| Formula | Space group | Method | Result |
|---|---|---|---|
| Y2PI2 | No. 164 | r2SCAN+rVV10 | average volume of yttrium atoms by Bader partitioning 15.9 Å3; average volume of phosphorus atoms by Bader partitioning 31.6 Å3; average volume of iodine atoms by Bader partitioning 44.6 Å3 |
| zirconium disulfide | No. 186 | r2SCAN+rVV10 | average volume of zirconium atoms by Bader partitioning 12.3 Å3; average volume of sulfur atoms by Bader partitioning 28.6 Å3 |
| C8H18N8O4S2 | P21/c | r2SCAN+rVV10 | average volume of carbon atoms by Bader partitioning 6.1 Å3; average volume of hydrogen atoms by Bader partitioning 3.4 Å3; average volume of oxygen atoms by Bader partitioning 16.3 Å3; average volume of nitrogen atoms by Bader partitioning 16.2 Å3; average volume of sulfur atoms by Bader partitioning 31.8 Å3 |
| ZrNiZn2 | Cmcm | r2SCAN | average volume of zirconium atoms by Bader partitioning 14.9 Å3; average volume of nickel atoms by Bader partitioning 15.2 Å3; average volume of zinc atoms by Bader partitioning 15.0 Å3 |
| C5H6Cl3GeN | No. 14 | r2SCAN+rVV10 | average volume of nitrogen atoms by Bader partitioning 13.4 Å3; average volume of hydrogen atoms by Bader partitioning 5.3 Å3; average volume of germanium atoms by Bader partitioning 22.9 Å3; average volume of carbon atoms by Bader partitioning 11.0 Å3; average volume of chlorine atoms by Bader partitioning 32.3 Å3 |
| Rh2NiY3 | No. 164 | r2SCAN | average volume of yttrium atoms by Bader partitioning 14.9 Å3; average volume of nickel atoms by Bader partitioning 21.3 Å3; average volume of rhodium atoms by Bader partitioning 26.2 Å3 |
| C8H8N2OS | P-1 | r2SCAN+rVV10 | average volume of carbon atoms by Bader partitioning 9.1 Å3; average volume of hydrogen atoms by Bader partitioning 5.3 Å3; average volume of oxygen atoms by Bader partitioning 13.0 Å3; average volume of nitrogen atoms by Bader partitioning 13.6 Å3; average volume of sulfur atoms by Bader partitioning 31.8 Å3 |
| In5Pd4Rh | No. 123 | r2SCAN | average volume of rhodium atoms by Bader partitioning 18.4 Å3; average volume of palladium atoms by Bader partitioning 18.4 Å3; average volume of indium atoms by Bader partitioning 16.0 Å3 |
| Li4O6 | No. 9 | r2SCAN | average volume of lithium atoms by Bader partitioning 3.0 Å3; average volume of oxygen atoms by Bader partitioning 13.4 Å3 |
| CdBiCsCl6 | No. 149 | r2SCAN+rVV10 | average volume of cesium atoms by Bader partitioning 39.5 Å3; average volume of bismuth atoms by Bader partitioning 20.4 Å3; average volume of cadmium atoms by Bader partitioning 15.9 Å3; average volume of chlorine atoms by Bader partitioning 34.3 Å3 |
| Zn2Pd2Sr3P4 | No. 164 | r2SCAN | average volume of strontium atoms by Bader partitioning 18.5 Å3; average volume of palladium atoms by Bader partitioning 22.7 Å3; average volume of zinc atoms by Bader partitioning 14.7 Å3; average volume of phosphorus atoms by Bader partitioning 26.2 Å3 |
| Co5WMg2B2 | No. 127 | r2SCAN | average volume of magnesium atoms by Bader partitioning 5.1 Å3; average volume of tungsten atoms by Bader partitioning 15.8 Å3; average volume of cobalt atoms by Bader partitioning 13.5 Å3; average volume of boron atoms by Bader partitioning 8.4 Å3 |
| UTlOBr4 | No. 12 | r2SCAN+rVV10 | average volume of thallium atoms by Bader partitioning 30.4 Å3; average volume of uranium atoms by Bader partitioning 17.6 Å3; average volume of oxygen atoms by Bader partitioning 15.8 Å3; average volume of bromine atoms by Bader partitioning 36.2 Å3 |
| C4H10Cl2FeN2 | C2/c | r2SCAN+rVV10 | average volume of nitrogen atoms by Bader partitioning 10.2 Å3; average volume of hydrogen atoms by Bader partitioning 5.7 Å3; average volume of iron atoms by Bader partitioning 10.9 Å3; average volume of carbon atoms by Bader partitioning 7.6 Å3; average volume of chlorine atoms by Bader partitioning 28.9 Å3 |
| Ga8PtMg2 | No. 123 | r2SCAN | average volume of magnesium atoms by Bader partitioning 6.2 Å3; average volume of platinum atoms by Bader partitioning 23.1 Å3; average volume of gallium atoms by Bader partitioning 19.9 Å3 |
| URb5O6 | No. 12 | r2SCAN | average volume of rubidium atoms by Bader partitioning 26.4 Å3; average volume of uranium atoms by Bader partitioning 14.2 Å3; average volume of oxygen atoms by Bader partitioning 17.1 Å3 |
| La2Pd3Zn2 | C2/m | r2SCAN | average volume of lanthanum atoms by Bader partitioning 22.4 Å3; average volume of palladium atoms by Bader partitioning 22.1 Å3; average volume of zinc atoms by Bader partitioning 16.5 Å3 |
| Sn4Fe2Sc3 | No. 12 | r2SCAN | average volume of scandium atoms by Bader partitioning 12.9 Å3; average volume of iron atoms by Bader partitioning 15.5 Å3; average volume of tin atoms by Bader partitioning 30.3 Å3 |
| ScAuTe2 | No. 38 | r2SCAN+rVV10 | average volume of gold atoms by Bader partitioning 23.1 Å3; average volume of scandium atoms by Bader partitioning 12.1 Å3; average volume of tellurium atoms by Bader partitioning 32.5 Å3 |
| AuCoFe2N | No. 123 | r2SCAN | average volume of iron atoms by Bader partitioning 9.6 Å3; average volume of cobalt atoms by Bader partitioning 10.1 Å3; average volume of gold atoms by Bader partitioning 19.9 Å3; average volume of nitrogen atoms by Bader partitioning 8.6 Å3 |
| Al3Ag2Y | No. 191 | r2SCAN | average volume of yttrium atoms by Bader partitioning 16.9 Å3; average volume of silver atoms by Bader partitioning 24.4 Å3; average volume of aluminum atoms by Bader partitioning 15.3 Å3 |
| K2Te2O5 | P21/c | r2SCAN | average volume of potassium atoms by Bader partitioning 19.3 Å3; average volume of tellurium atoms by Bader partitioning 19.8 Å3; average volume of oxygen atoms by Bader partitioning 16.7 Å3 |
| Sn3Pd2NiLa3 | No. 189 | r2SCAN | average volume of lanthanum atoms by Bader partitioning 22.1 Å3; average volume of nickel atoms by Bader partitioning 16.6 Å3; average volume of palladium atoms by Bader partitioning 24.7 Å3; average volume of tin atoms by Bader partitioning 26.1 Å3 |
| GaCo4Y2Ge3 | No. 115 | r2SCAN | average volume of yttrium atoms by Bader partitioning 14.9 Å3; average volume of cobalt atoms by Bader partitioning 14.7 Å3; average volume of gallium atoms by Bader partitioning 15.0 Å3; average volume of germanium atoms by Bader partitioning 18.2 Å3 |